Computed values

compound, system, functional, remark, computed pre-reaction bandgap of the thin slab with surface states [eV], HOMO level of the slab before the etch step (E_vac = 0) [eV], LUMO level of the slab before the etch step (E_vac = 0) [eV], "computed HOMO–LUMO gap of the thin slab at the transition state, including surface states [eV]", "computed post-reaction thin-slab bandgap (products adsorbed, surface states included) [eV]"
(100) silicon with a 2×1 dimer reconstruction and every dimer atom singly Cl-terminated, "etch step (*Si)2(*SiCl)SiCl + CF2(g) → (*Si)(*SiCl)SiCl-CF2-*Si (CF2 inserting into the Si-Si back bond), in-plane cell area of 1.18 nm²", HSE06-D3(BJ)//r2SCAN+rVV10, "its k-points omit Γ, so the gap may be too wide", 1.95, -6.55, -4.60, 1.82, 2.08